[DFT (r2SCAN)] Cd5ZnSe2Te4 (P3m1), arsenic replacing tellurium (site 2 of 4), 1 out of 16: theoretical energy gap between occupied and unoccupied states = 0.000 eV
[DFT-PBEsol] Rb4KNaSb2 (P-6m2), arsenic replacing antimony (next to 3 K and 8 Rb), 1 out of 8: theoretical energy gap between occupied and unoccupied states = 0.127 eV
[PBEsol0] Y8CGe3Te4 (R-3m), neutral yttrium interstitial, 32-atom simulation cell (remark: doubtful: the moment doesn't fit the electron count, so bands are partly filled on this k-mesh): theoretical energy gap between occupied and unoccupied states = 0.000 eV, total spin magnetic moment of the cell = 1.25 μ_B, highest spin moment of any atom = 0.165 μ_B
[BEEF-vdW] Ga3Al3N5P (Pm), neutral missing nitrogen atom (site 1 of 5), 24-atom simulation cell: theoretical energy gap between occupied and unoccupied states = 0.000 eV
[hybrid DFT (HSE06)] GeSi4 (I4_1/a), antimony replacing germanium, 1 out of 8: theoretical energy gap between occupied and unoccupied states = 0.000 eV
[r²SCAN+D3(BJ)] CsRbMgSn (Amm2), neutral magnesium antisite on the tin site (site 1 of 2), 32-atom simulation cell: theoretical energy gap between occupied and unoccupied states = 0.185 eV
[rVV10] Sn3O4 (tritin tetroxide) (P2_1/c), gold replacing tin (3-fold site), 1 out of 12: theoretical energy gap between occupied and unoccupied states = 0.000 eV
[hybrid DFT (HSE06)] LiNbO2 (P63/mmc), Ir substituting for Li, 25% Ir (remark: doubtful: the moment doesn't fit the electron count, so bands are partly filled on this k-mesh): theoretical energy gap between occupied and unoccupied states = 0.000 eV, total spin magnetic moment of the cell = 1.876 μ_B, highest spin moment of any atom = 1.754 μ_B
[hybrid DFT (HSE06)] zinc blende mercury selenide, cobalt replacing mercury, 12.5% Co doping: theoretical energy gap between occupied and unoccupied states = 0.138 eV, total spin magnetic moment of the cell = 3 μ_B, highest spin moment of any atom = 2.635 μ_B
[DFT (LDA)] Y2Sc3In2N7 (I4mm), O substituting for N (next to 5 Sc and 1 Y), 14.3% O: theoretical energy gap between occupied and unoccupied states = 0.000 eV
[r²SCAN+rVV10] Mg3Ta6O11 (P-3m1), P substituting for O (next to 4 Ta), 1 in 22: theoretical energy gap between occupied and unoccupied states = 0.000 eV
[hybrid DFT (HSE06)] Cs2MoCl4Br2 (I4/mmm): theoretical energy gap between occupied and unoccupied states = 1.405 eV, highest spin moment of any atom = 1.717 μ_B